Calculated properties

wurtzite AlN (P63mc), B on Al's site next to C on N's site, charge +2, spin 1/2, about Cs symmetry, nucleus: Al with 3 N at 1.85 to 1.89 Å and 1 C at 2.33 Å, 2.33 Å from the atom with the most spin, mean of 2 alike by r2SCAN on HSE06 geometries → ²⁷Al C_Q 15.0 MHz, atomic spin population (Voronoi partitioning) 0.042 electrons
corundum (aluminum oxide), sulfur incorporated on the oxygen sublattice, charge +1, spin 1/2, about C2 symmetry, nucleus: Al with 5 O at 1.77 to 2.09 Å and 1 S at 2.28 Å, 2.28 Å from the atom with the most spin, mean of 2 alike by PBEsol on HSE06 geometries (remark: this charge is never the stable one) → ²⁷Al C_Q -7.36 MHz, atomic spin population (Voronoi partitioning) 0.015 electrons